{"compound": "molybdenum diselenide (MoSe₂)", "system": "2D form", "method": "revPBE", "average in-plane Young's modulus Y_2D [N/m]": 96.34}
{"compound": "gallium selenide (GaSe)", "system": "2D form", "method": "PET-OMAD-S (machine-learned potential)", "average in-plane Young's modulus Y_2D [N/m]": 65.31}